DD-RSH-CAM gives B substituting for As in luzonite Ga₀.₇₅Al₀.₂₅As in P4̄3m, #215 (an ordered alloy) a nearest-neighbor B-Ga distance (charge state -1) of 2.10 Å and a B dopant offset from the lattice site at q = -1 of 0.08 Å.